First-principles data

* RbCdIrCl6 in P312, (11-20) surface plane, 6.5 Å thick layer: PBEsol EA 5.31 eV
* LiSn3BiTe5, slab model of the (11-20) surface, about 9 Å thick, orientation given in the ordered crystal's axes, with germanium in place of the outermost tin: r2SCAN EA 4.07 eV
* β-LaS2, (100) surface plane, 8.0 Å thick layer: PBEsol EA 4.33 eV
* Na3Ca2BiO6 in Fddd, (001) surface plane, 5.0 Å thick layer: r2SCAN EA 2.10 eV
* Ga3Al2P4Sb in Imm2, (010) surface plane, 7.9 Å thick layer: HSE06 EA 3.99 eV
* Ge2O3 in R-3, 2D sheet, 2L: mBEEF EA 2.42 eV
* N2S3Cl2 in P21, sheet, 1 layer: r2SCAN+D4 (remark: doubtful) EA 4.59 eV
* alpha-cristobalite GeO2, (101) surface plane, 12.3 Å thick layer: SCAN+rVV10 EA 5.10 eV
* Sn2S3Se in Cm, sheet, 2 layers: PBEsol+D3 (remark: doubtful) EA 5.38 eV
* Sr3SSe2 in P-3m1, (11-20) surface plane, 8.7 Å thick layer: PBEsol EA 2.13 eV
* InGaAs2 in Pmc21, (010) surface plane, 7.2 Å thick layer: HSE06 EA 3.63 eV
* Sc2CrH6 in Fm-3m, (111) surface, 7.5 Å film: r2SCAN EA 2.10 eV